Relaxed structures from a DFT study of an O vacancy near the interface of Hf0.5Zr0.5O2/SiO2 on Si(001)

They can include metastable forms and reference structures, such as a clean host or a free molecule. Learned potentials proposed many of the starting structures, and made any amorphous part.

A periodic cell (H8Hf34O259Si244Zr32), relaxed in HSE06:
577
Lattice="10.8885 10.8885 0 -10.8885 10.8885 0 1.0861 -0.355 38.0228" pbc="T T T"
O 2.805 13.594 0.035
O -2.479 8.223 0.198
O -7.985 13.593 0.206
O -2.546 18.983 0.227
Si -1.298 9.336 0.311
Si -6.784 14.689 0.301
Si 4.009 14.683 0.264
Si -1.405 20.14 0.262
Si -3.534 7.001 0.409
Si 2.11 7.023 0.394
Si -6.763 9.328 0.401
Si 1.583 12.627 0.447
Si 1.993 17.905 0.351
Si 4.153 9.412 0.455
Si -9.192 12.536 0.485
Si -3.694 17.877 0.516
Si -3.318 12.694 0.592
Si 7.617 12.816 0.609
Si -1.687 14.502 0.636
Si -1.563 3.602 0.755
Si 0.322 8.124 1.557
Si 2.854 10.952 1.637
Si 5.688 13.675 1.646
Si 0.269 19.031 1.552
Si 3.113 5.43 1.739
Si -5.184 8.144 1.671
Si -7.978 10.88 1.669
Si -2.351 10.92 1.748
Si 8.499 10.919 1.671
Si -5.163 13.634 1.69
Si 3.038 16.319 1.695
Si -2.499 5.438 1.814
Si 5.663 8.214 1.792
Si -2.576 16.293 1.821
Si 0.218 2.708 1.925
Si 0.109 13.675 1.881
Si -1.034 6.812 3.029
Si -9.329 9.506 3.018
Si -3.817 9.541 3.02
Si 1.574 9.525 3.015
Si -6.554 12.229 3.011
Si 4.305 12.282 2.99
Si -1.078 17.688 3.005
Si -3.933 4.138 3.128
Si 1.647 4.14 3.104
Si -6.499 6.776 3.079
Si 7.078 9.596 3.054
Si 1.594 15.049 3.083
Si -1.075 1.261 3.195
Si 4.389 6.794 3.155
Si -1.069 12.192 3.227
Si -3.929 14.984 3.18
Si -2.51 2.713 4.408
Si -7.926 8.161 4.371
Si -2.44 8.169 4.378
Si 2.954 8.184 4.405
Si -5.201 10.878 4.396
Si 5.66 10.919 4.392
Si -7.894 13.604 4.407
Si 2.96 13.631 4.392
Si 0.234 16.375 4.448
Si -2.451 19.063 4.38
Si -5.212 5.471 4.528
Si 0.27 5.474 4.45
Si -10.604 10.814 4.508
Si 0.298 10.832 4.508
Si -2.504 13.599 4.467
Si -5.203 16.347 4.561
Si -1.123 4.082 5.763
Si -3.797 6.834 5.8
Si 1.606 6.839 5.795
Si -6.567 9.52 5.761
Si -1.118 9.5 5.808
Si 4.324 9.541 5.773
Si -9.25 12.245 5.792
Si -3.867 12.233 5.793
Si 1.644 12.256 5.8
Si 7.015 12.264 5.773
Si -6.589 14.957 5.827
Si -1.121 14.981 5.794
Si 4.29 14.974 5.806
Si -3.792 17.725 5.815
Si 1.609 17.721 5.778
Si -1.118 20.375 5.814
Si 0.243 2.718 7.13
Si 2.947 5.463 7.147
Si -5.193 8.18 7.144
Si 5.696 8.187 7.148
Si -2.487 10.881 7.133
Si 8.391 10.887 7.112
Si 0.248 13.611 7.144
Si 5.669 13.618 7.142
Si 2.942 16.353 7.143
Si -2.464 5.441 7.157
Si 0.238 8.152 7.172
Si -7.903 10.889 7.16
Si 2.987 10.901 7.171
Si -5.21 13.601 7.155
Si -2.462 16.338 7.18
Si 0.246 19.033 7.171
Si -1.144 1.357 8.477
Si -3.858 4.08 8.499
Si 1.587 4.107 8.492
Si -6.563 6.802 8.497
Si -1.118 6.799 8.537
Si 4.327 6.805 8.5
Si -9.285 9.519 8.504
Si -3.832 9.539 8.509
Si 1.601 9.524 8.505
Si 7.059 9.547 8.506
Si -1.138 12.247 8.49
Si -6.547 12.254 8.528
Si 4.346 12.266 8.529
Si -3.854 14.963 8.508
Si 1.594 14.997 8.5
Si -1.107 17.69 8.549
Si 2.978 2.774 9.839
Si 0.199 10.862 9.839
Si 11.084 10.86 9.83
Si 2.982 13.666 9.847
Si -2.513 2.702 9.857
Si -5.213 5.438 9.868
Si 0.235 5.434 9.887
Si 5.677 5.438 9.868
Si -7.908 8.172 9.866
Si -2.495 8.168 9.884
Si 2.98 8.175 9.864
Si 8.397 8.174 9.883
Si -5.167 10.903 9.877
Si 5.722 10.908 9.875
Si -2.509 13.591 9.868
Si 0.24 16.321 9.897
Si 1.585 1.372 11.076
Si 1.588 12.262 11.083
Si -1.179 4.079 11.199
Si -3.877 6.81 11.225
Si 1.609 6.814 11.219
Si 7.015 6.811 11.224
Si -6.508 9.527 11.205
Si 4.381 9.531 11.202
Si -1.176 14.968 11.209
Si 1.613 17.702 11.226
Si 4.34 4.098 11.274
Si -1.157 9.531 11.27
Si 9.733 9.533 11.27
Si -3.837 12.241 11.294
Si 7.053 12.243 11.292
Si 4.342 14.988 11.28
Si 0.195 2.646 12.435
Si -7.899 10.966 12.406
Si 2.993 10.968 12.41
Si 0.196 13.534 12.444
Si -2.528 5.456 12.578
Si 2.987 5.51 12.608
Si -5.185 8.172 12.64
Si 0.243 8.164 12.582
Si 5.705 8.175 12.635
Si -2.529 16.345 12.583
Si 2.989 16.398 12.616
Si 0.243 19.052 12.584
Si -2.536 10.842 12.703
Si 8.353 10.844 12.701
Si -5.19 13.612 12.665
Si 5.701 13.611 12.666
Si 1.55 4.038 13.707
Si -9.2 9.598 13.746
Si 1.688 9.598 13.745
Si 1.551 14.926 13.716
Si -1.139 6.81 13.933
Si -6.591 12.198 13.933
Si -1.086 12.204 13.936
Si 4.3 12.199 13.939
Si 9.804 12.207 13.93
Si -1.139 17.699 13.938
Si 4.271 6.921 14.05
Si -3.859 15.006 14.035
Si 7.032 15.008 14.03
Si -6.616 6.919 14.058
Si -3.865 9.472 14.155
Si 7.024 9.473 14.153
Si 2.636 2.513 15.069
Si 0.063 5.173 15.069
Si 2.637 13.402 15.078
Si 0.06 16.059 15.075
Si 0.578 0.177 15.162
Si -2.148 2.962 15.193
Si -7.592 8.776 15.226
Si 3.296 8.774 15.225
Si -5.771 10.398 15.234
Si 5.118 10.396 15.236
Si 0.579 11.064 15.164
Si -2.152 13.845 15.203
Si -5.018 5.762 15.325
Si 5.866 5.766 15.322
Si -2.63 7.84 15.469
Si 8.257 7.841 15.472
O 1.58 1.386 15.595
O 1.581 12.272 15.598
O -1.029 4.076 15.665
O -1.033 14.962 15.67
O -3.807 6.758 15.77
O 7.078 6.76 15.769
H 0.85 5.796 16.154
H 0.843 16.683 16.162
O 3.047 3.324 16.413
O 3.045 14.21 16.423
O -2.709 13.081 16.535
O 8.18 13.087 16.522
O 0.336 10.243 16.562
H -5.488 10.826 16.634
H 5.404 10.82 16.636
O 0.335 21.134 16.561
O 5.121 5.415 16.726
O 2.513 8.657 16.692
O 5.135 16.286 16.73
O 2.513 19.55 16.693
O -1.96 8.104 16.95
O -1.966 18.994 16.955
Si 1.306 9.365 17.542
Si 1.304 20.256 17.541
O 6.47 14.428 17.912
O -4.414 14.453 17.89
Si 2.579 3.388 17.96
O -0.843 5.931 17.992
Si -3.034 13.62 18.027
Si 7.862 13.611 18.02
Si 2.579 14.279 17.97
O -0.85 16.823 17.999
O 1.064 3.996 18.083
Si 5.308 4.654 18.131
O 1.063 14.89 18.091
Si 5.316 15.533 18.139
Si -1.088 7.519 18.201
O 0.352 8.253 18.223
Si -1.09 18.412 18.204
O 0.353 19.142 18.22
O -1.67 3.498 18.496
O -1.673 14.387 18.501
O 3.821 4.211 18.628
Si -0.39 4.512 18.65
O -8.241 12.799 18.581
O 2.643 12.803 18.593
O 3.824 15.102 18.636
O -8.914 10.27 18.701
O 1.98 10.27 18.698
Si -0.394 15.404 18.655
O -3.452 12.43 19.011
O 7.475 12.397 18.984
O -4.949 5.567 19.312
O 5.92 5.572 19.313
Si -8.836 11.657 19.539
Si 2.049 11.653 19.543
O -1.869 7.758 19.627
O -1.86 18.664 19.634
O 0.543 1.257 19.905
O 0.538 12.132 19.908
O -4.27 10.113 20.008
O 6.637 10.1 19.995
O -0.179 4.752 20.223
O -0.187 15.645 20.227
Si -3.392 11.462 20.294
Si 7.516 11.451 20.281
O -1.799 11.153 20.463
O 9.106 11.152 20.492
Si -4.525 5.216 20.837
Si -4.545 16.102 20.836
O -7.97 11.498 20.884
O 2.913 11.494 20.89
Si -0.511 1.038 21.086
O -3.079 4.571 21.123
Si -0.531 11.917 21.075
O -3.097 15.462 21.114
Si -1.694 8.008 21.226
Si -1.706 18.904 21.237
Hf -4.909 8.822 21.339
Hf 5.967 8.821 21.321
O -4.541 6.692 21.522
O 6.326 6.69 21.522
O -5.636 15.068 21.477
O 5.262 15.077 21.471
O -0.514 8.96 21.585
O -0.542 19.863 21.631
O 3.236 5.774 21.721
O -3.837 12.115 21.691
O 7.043 12.122 21.66
O 3.237 16.676 21.71
Zr -1.173 4.49 21.845
Zr -1.194 15.373 21.84
O -0.864 2.427 21.916
O -6.758 8.26 21.911
O 4.123 8.252 21.944
O -0.881 13.309 21.902
O -3.034 8.589 22.039
O 7.829 8.589 22.034
O -1.57 6.609 22.088
O -1.588 17.497 22.084
O 2.828 3.163 22.206
Si 3.864 4.38 22.245
O 1.532 7.696 22.201
O 2.835 14.063 22.201
Si 3.872 15.283 22.233
O 1.54 18.607 22.192
O 0.16 0.308 22.369
Si 2.998 7.197 22.429
O 0.106 11.174 22.367
Si 3.006 18.105 22.413
O -5.454 10.259 22.65
O 5.395 10.277 22.605
Hf 3.111 11.95 22.805
Hf -7.782 11.955 22.8
O 0.379 4.803 23.201
Zr 0.666 9.235 23.154
O 0.366 15.707 23.172
Zr 0.679 20.139 23.162
O -8.307 9.989 23.315
O 2.554 9.983 23.303
Zr -3.316 6.662 23.363
Zr -3.334 17.542 23.358
Hf -4.322 11.758 23.593
Hf 6.555 11.759 23.554
O -6.032 12.815 23.607
O 4.865 12.837 23.595
O 1.552 12.731 23.736
O 1.577 1.843 23.786
O 3.82 4.601 23.903
O -4.443 5.048 23.855
O 3.819 15.51 23.887
O -4.45 15.925 23.872
Hf -0.466 1.576 23.986
O -2.052 4.893 23.969
Hf -0.487 12.452 23.966
O -2.505 12.894 24.039
O 8.388 12.882 24.027
O -2.062 15.786 23.963
O 3.32 7.212 24.099
O -5.025 7.636 24.091
O 5.85 7.626 24.094
O 3.33 18.121 24.086
Zr -6.469 9.225 24.191
Zr 4.411 9.215 24.158
Hf 1.817 14.737 24.198
Hf 1.825 3.845 24.25
O 0.56 7.835 24.718
O 0.561 18.737 24.716
Zr -0.484 6.03 24.803
O -2.179 7.452 24.839
O -0.301 10.645 24.777
O 10.611 10.652 24.771
Zr -0.491 16.934 24.774
O -2.19 18.362 24.811
O 6.2 10.176 24.924
Hf 5.008 5.942 25.041
O -4.682 10.185 24.993
Zr 7.48 14.522 25.043
Hf 5.013 16.836 25.027
O -7.203 11.223 25.142
O 3.674 11.236 25.096
Zr -3.41 14.531 25.078
O 0.094 3.085 25.325
O 0.077 13.975 25.279
O 1.368 5.495 25.52
O 1.353 16.382 25.491
O -4.344 12.614 25.567
O 6.546 12.587 25.554
Zr -6.376 13.094 25.765
Zr 4.503 13.104 25.755
O 2.673 13.906 25.909
O 2.686 3.032 25.981
O -5.332 14.936 25.986
O 5.561 14.926 25.953
Hf 2.125 7.332 26.08
O -7.196 8.777 26.098
O 3.663 8.794 26.069
Hf 2.13 18.213 26.068
O -4.215 6.284 26.366
O 6.673 6.301 26.368
O 8.591 9.782 26.549
O 3.75 6.071 26.59
O -2.296 9.753 26.59
O -1.157 16.899 26.642
O 3.731 16.925 26.56
O -1.119 6 26.681
Hf -2.611 7.577 26.848
Hf 8.275 7.615 26.817
Hf 10.514 10.444 26.82
Hf -0.391 10.459 26.822
Zr 6.802 10.666 26.787
O 1.438 0.79 26.905
O -2.927 3.767 26.936
O 1.221 9.123 26.934
Zr -4.104 10.604 26.875
O 1.418 11.673 26.886
O 1.259 20.019 26.921
Zr -7.898 10.476 26.988
Zr 2.982 10.487 26.956
O -2.933 14.677 26.979
O -0.996 12.372 27.101
O 9.914 12.362 27.099
Hf 0.886 13.613 27.18
Hf 0.919 2.73 27.252
O -6.202 11.803 27.41
O 4.66 11.789 27.374
O 6.508 8.838 27.63
O -4.325 8.752 27.68
Zr 6.449 15.808 27.917
Zr -4.424 15.863 27.947
O 1.881 6.898 28.13
O -0.972 7.895 28.14
O 1.866 17.762 28.101
O -0.953 18.837 28.057
O 7.208 12.049 28.22
O -3.64 12.05 28.225
O -0.525 14.828 28.237
O -0.546 3.928 28.299
O 2.219 14.604 28.348
O 2.212 3.815 28.427
Hf -2.038 13.424 28.446
Hf 8.827 13.389 28.41
O 4.862 14.545 28.459
O -6.012 14.592 28.508
Zr 3.342 5.506 28.594
O -2.914 6.167 28.618
Zr 3.301 16.329 28.552
O -2.918 17.14 28.611
Hf -0.977 5.866 28.849
Hf -0.985 16.768 28.8
O -5.724 6.353 28.911
O 5.203 6.455 28.943
O 2.721 9.734 28.937
O -0.341 10.312 28.912
O 10.6 10.348 28.884
O -8.172 9.729 28.97
Zr 0.78 19.409 29.045
Zr 0.774 8.507 29.058
Zr -5.311 12.823 29.23
Zr 5.524 12.782 29.25
O 0.946 1.876 29.402
O 0.815 12.731 29.391
O 7.24 14.365 29.442
Hf -5.068 8.232 29.522
Hf 5.809 8.392 29.477
O -3.641 14.364 29.461
O -5.448 10.377 29.664
O 5.353 10.511 29.676
O 3.64 12.4 29.921
O -7.139 12.378 29.974
O 0.147 6.926 30.227
O 0.098 17.829 30.163
Hf 2.361 2.96 30.307
O -1.709 12.751 30.335
O 9.251 12.772 30.271
Hf 2.228 13.84 30.277
O 2.717 15.914 30.398
O 2.975 5.081 30.486
O 7.374 8.51 30.55
Hf -7.217 10.322 30.572
Hf 3.567 10.395 30.566
Zr -0.094 11.361 30.619
Zr 10.881 11.382 30.61
O -3.552 8.05 30.657
O -1.441 15.549 30.74
O -6.481 8.405 30.934
O 0.77 20.249 30.94
O -1.392 4.638 30.985
O 4.415 8.543 30.959
O 0.855 9.353 30.953
O -5.087 13.414 31.312
O 5.743 13.422 31.308
Zr 7.856 14.139 31.408
Zr -3.043 14.1 31.47
O 1.925 0.872 31.696
O 1.066 3.746 31.701
O 1.837 11.721 31.678
O 0.878 14.491 31.703
Si -0.421 15.398 31.973
Si 7.686 8.486 32.135
O 3.483 3.341 32.225
Si -0.297 4.498 32.159
Si -3.187 8.302 32.203
O 3.353 14.163 32.16
O -3.825 15.818 32.193
Hf 0.183 18.755 32.217
O -3.863 4.793 32.337
Hf 0.314 7.886 32.272
O -1.086 10.937 32.333
O 9.865 10.996 32.284
O 2.176 18.15 32.336
O -1.818 18.656 32.339
O 2.422 7.22 32.352
O -1.659 7.921 32.417
Zr 2.457 16.086 32.529
Zr 2.542 5.191 32.573
O -7.691 9.784 32.65
O -3.509 9.845 32.565
O 7.781 12.597 32.588
Si -6.072 13.434 32.615
Si 4.712 13.418 32.576
O 4.211 11.861 32.743
O -3.166 12.51 32.668
O 0.194 16.688 32.673
O 4.289 16.798 32.654
O 0.372 5.841 32.758
O 6.42 7.613 32.803
O 3.068 9.786 32.824
O 7.513 9.946 32.803
O -6.618 11.935 32.924
O 4.709 5.927 32.957
Hf -6.926 7.783 32.976
Hf 4.111 7.976 32.981
Si -2.537 11.078 33.012
Si -8.133 11.284 33.032
Si 2.692 11.332 33.003
O -4.289 7.394 33.097
Si 8.483 11.236 33.059
O -1.33 14.513 33.078
Si 6.338 5.958 33.158
O -0.882 3.556 33.36
Si -3.968 5.823 33.547
O 0.542 8.859 34.046
O -5.396 14.08 33.96
O 0.204 19.624 34.012
O 5.13 13.826 34.081
O -2.512 5.867 34.231
O -8.834 11.478 34.445
O 2.035 11.874 34.383
O 2.53 5.323 34.537
O 2.261 15.945 34.538
O 7.085 5.923 34.61
O -2.524 10.989 34.655
O 8.642 11.445 34.662
Si -1.301 14.383 34.715
O 5.998 16.163 34.756
O 3.791 7.626 34.912
O 3.343 18.364 34.862
Si -0.541 3.346 34.981
O 0.101 13.543 35.137
Si 5.974 14.618 35.224
O 0.972 2.789 35.251
O -2.519 13.536 35.266
O 7.394 13.855 35.273
O -1.408 15.836 35.345
O -1.704 18.405 35.374
Si -0.178 19.026 35.441
O 3.612 2.382 35.479
O -1.091 7.495 35.544
Si 0.275 8.34 35.535
Si 1.281 12.602 35.541
Si -5.694 13.557 35.487
Si 2.345 17.246 35.498
Si 2.145 1.73 35.595
Si -1.74 6.041 35.614
Si 2.772 6.535 35.566
Si 8.606 12.801 35.551
Si -2.516 17.03 35.576
O -0.663 4.826 35.662
Si -3.133 12.083 35.663
O -4.752 12.232 35.667
O 0.852 17.832 35.781
O 1.435 7.336 35.99
O -5.328 14.566 36.719
O 5.424 14.673 36.735
O -0.074 20.095 36.694
O 0.163 9.434 36.777
O -2.701 6.002 36.938
O 3.14 5.858 37.002
O 1.786 12.232 36.961
O 8.439 12.209 37.041
O 2.778 16.752 36.996
O 2.033 1.043 37.057
O -2.604 11.73 37.133
O -3.092 16.94 37.09
H -5.069 9.577 37.209
H 5.898 9.635 37.276
H -0.118 14.57 37.325
H -0.005 3.532 37.414
O -6.77 7.849 37.956
O 4.153 7.929 38.018
